AlSb [F-43m], coherent twin boundary on (111), a rotation twin / r²SCAN / expansion normal to the fault: 0.014 Å / step in an electron's potential energy across the fault (going towards the cation face): 0.003 eV